compound	method	remark	d(Zr–C) at the transition state for the bond being cleaved [Å]	magnitude of the imaginary vibrational wavenumber at the saddle point, slab kept rigid [1/cm]	net Bader charge of the adsorbate at the transition state [e]	E_ZPE(TS) − E_ZPE(IS) [eV]
reaction Zr(MeCp)2(CH3)* → Zr(MeCp)(CH3)* + (MeCp)* on Al-terminated D023-ZrAl3(110)	rev-vdW-DF2	the barrier may be far too high, as the path may not begin at the reactant's lowest pose; an earlier saddle may be higher	3.62	31	-0.83	-0.09